Computed values

We ran transition-state theory on r2SCAN+rVV10 (no better than guessing on published processes) on the initial uptake of MoCl5 with no inhibitor on bare Mo(110) vs. amorphous HfO₂ with 6.7 F per nm² (10 Pa precursor partial pressure) (remark: this method missed its lab check on sticking probabilities; first steps on ideal surfaces, not a film's selectivity; one patch of a glass that a learned potential made; the limits are for a further step that takes 1 s or no time; the slab has a lower form; this approach missed its lab check on selectivity; uptake on Mo(110) may be too high; uptake on fluorinated HfO2 may be too low) and found that its lower limit of log10 of the uptake rate on molybdenum (110) over that on fluorinated HfO₂ at 400 °C is 0.0, its lower limit of log10 of the uptake rate on molybdenum (110) over that on fluorinated HfO₂ at 550 °C is 0.0, its upper limit of log10[r(Mo(110))/r(F-terminated HfO₂)] at 400 °C is 1.9 and its upper limit of log10[r(Mo(110))/r(F-terminated HfO₂)] at 550 °C is 4.6.